| crystal | symmetry | case | method | remark | result |
|---|---|---|---|---|---|
| In₅NP₂Sb₂ | R3m | - | GGA-PBEsol | - | min. optical phonon freq. at Γ (imag. as negative) 24.78 cm-1 |
| SnTe₄Ti | I-4 | - | HSE | - | unit-cell parameter a 6.336 Å; c-axis length 11.35 Å |
| Al₃FeSi₂Zr₃ | P31m | Fe_Zr⁰, 27-atom cell, from the pure elements | LDA | doubtful: it includes the strain energy of another functional's geometry | E_f 2.93 eV |
| Ru2CoCu | P-6m2 | (11-20) surface, 3.9 Å film | LDA | - | computed E_g 0.00 eV |
| InNiSc₂ | P4/mmm | - | r²SCAN | - | volume 19.0 Å^3/atom |
| Cd4HgS3Se2 | Imm2 | - | Stillinger-Weber (force field) | - | modulus of rigidity (Hill average) 33.49 GPa; E_Hill 84.54 GPa; ν (Hill average) 0.262; polycrystalline longitudinal sound velocity 4.240 km s⁻¹; transverse wave speed c_T in a polycrystalline solid 2.408 km s⁻¹; Debye temperature Θ_D from the average sound velocity 269.0 K |
| GaPSbSr₂ | P2₁/m | - | GGA-PBEsol | - | volume 29.1 Å^3/atom |
| Ge₂Sn₃ | C2 | In_Sn (site 1 of 6), 1 in 18 | HSE | - | D(E) averaged from about 0.4 eV below to about 0.4 eV above E_F 0.134 states/eV per atom |
| Al₆CuNiPt₂ | P3m1 | Ge_Al (next to 3 Cu and 3 Pt), 1 in 24 | HSE | - | substitution energy 1.40 eV |
| GeTaTi | P31m | Zr_Ti, 1 in 9 | GGA-PBEsol | - | D(E) averaged from about 0.4 eV below to about 0.4 eV above E_F 0.751 states/eV per atom |
| Ba₂NiO₄ | I4/mmm | (001) slab, 6.4 Å film | MACE-MPA-0 (machine-learned potential) | - | E_surf 0.42 J/m^2 |
| NpOs₂Si₂ | I4/mmm | Pt_Os, 1 in 10 | LDA | doubtful: it includes the strain energy of another functional's geometry | substitution energy -0.98 eV |
| CoMg₄ | Pm-3m | - | GGA-PBEsol | - | ΔE_f 0.33 eV/atom |
| GeO₄Sr₂ | Fddd | (010) slab, 5.2 Å film | HSE | - | computed E_g 4.24 eV |
| O₈Pd₃Sb | R-3m | Oᵢ⁰, 24-atom cell | HSE | - | D(E) averaged from about 0.4 eV below to about 0.4 eV above E_F 0.219 states/eV per atom |
| MnPd₁₀ | C2/m | (001) slab, 11.8 Å film | r²SCAN | doubtful | E_surf 1.83 J/m^2 |